{"formula": "Al3CoNi2Si4", "sg": "I4/mmm", "case": "(110)-oriented surface, spin-unpolarized", "xc": "DFT (r2SCAN)", "surface energy [J m⁻²]": 1.51}